Compound	Symmetry	Case	Functional	Remark	Result
rhombohedral VMo2CrO6	#146	neutral Mo(i), 40 atoms per supercell	PBEsol+DMFT	-	highest long-lived on-site d-electron moment in the paramagnetic (PM) phase 1.905 μB; maximum instantaneous local moment of a d shell 2.353 μB
trigonal Hf2Ti2SSe7	#156	-	HSE06+D3(BJ)	doubtful: the average over energy may be far from the value at the Fermi level itself, and can even change the other way	near-Fermi-level density of states (DOS, window half-width ≈ 0.4 eV) 0.086 states/eV per atom
orthorhombic Co2Pt6Ni (010)	#69	d_slab = 22.5 Å	r²SCAN+rVV10	-	net magnetization 0.81 μ_B/atom
β-Sr2SiO4	P21/c	-	B3LYP	-	calculated largest gap near EF 6.514 eV; calculated ε(lowest unoccupied) − ε(highest occupied) 6.514 eV
monoclinic PtAuAg10	#8	-	r²SCAN-L	-	near-Fermi-level density of states (DOS, window half-width ≈ 0.4 eV) 0.280 states/eV per atom
rhombohedral Co3Cu	#166	-	AM05	-	near-Fermi-level density of states (DOS, window half-width ≈ 0.2 eV) 1.033 states/eV per atom; Fermi-surface average of vF 2.933 10⁵ m/s; degree of spin polarisation around EF -67.25 %; maximum local spin moment 1.632 μB
monoclinic GaAl4P4As (010)	#8	d_slab = 5.8 Å	TM	-	calculated band-gap energy 0.49 eV
AuGeTe4	-	(100) surface slab, with a thickness of about 10 Å, orientation given in the ordered crystal's own axes	rMS-RPBEl	-	vacuum work function 4.69 eV